Simulation summary

| formula | space group | case | method | remark | result |
|---|---|---|---|---|---|
| Co-In compound CoIn₈ | #189 | - | r2SCAN | - | near-Fermi-level density of states (DOS, window half-width ≈ 0.2 eV) 0.428 states/eV per atom |
| zirconium manganese germanide (ZrMnGe) | - | (001) slab, ca. 14 Å thick, in the ordered crystal's own setting, outermost Zr sites occupied by Hf | PBEsol | - | near-Fermi-level density of states (DOS, window half-width ≈ 0.2 eV) 0.787 states/eV per atom; spin polarization around the Fermi energy 11.99 %; maximum local spin moment 1.160 Bohr magnetons |
| Hf-Rh-Cu compound Hf₅Rh₄Cu | #123 | (110) surface plane, 9.2-Å-thick slab | vdW-DF3-opt2 | - | near-Fermi-level density of states (DOS, window half-width ≈ 0.2 eV) 0.723 states/eV per atom |
| Nb-Ag compound Nb₃Ag₂ | #139 | (110) surface plane, 7.1-Å-thick slab | WC | - | near-Fermi-level density of states (DOS, window half-width ≈ 0.2 eV) 0.781 states/eV per atom |
| nickel iron selenide (NiFe₂Se₄) | #12 | - | PBEsol | - | near-Fermi-level density of states (DOS, window half-width ≈ 0.2 eV) 0.781 states/eV per atom; spin polarization around the Fermi energy 5.91 %; maximum local spin moment 0.706 Bohr magnetons |
| niobium gallium nitride (Nb₂GaN) | #194 | (11-20) surface plane, 7.8-Å-thick slab | r2SCAN | - | near-Fermi-level density of states (DOS, window half-width ≈ 0.2 eV) 0.593 states/eV per atom |
| Pd3Ag | P63/mmc | (0001) surface, 6.9 Å film | PBEsol | - | near-Fermi-level density of states (DOS, window half-width ≈ 0.2 eV) 1.436 states/eV per atom |
| La-Ir-Pd compound La₂IrPd | #225 | (110) surface plane, 10.1-Å-thick slab | r2SCAN | doubtful | near-Fermi-level density of states (DOS, window half-width ≈ 0.2 eV) 0.569 states/eV per atom |